First-principles data

* PdTi2Hf4Sb (No. 6): LAK (remark: doubtful: it includes the strain energy of another functional's geometry) mixing energy relative to Ti6PdSb and Hf6PdSb in the Pm-3 structure 18.46 meV/atom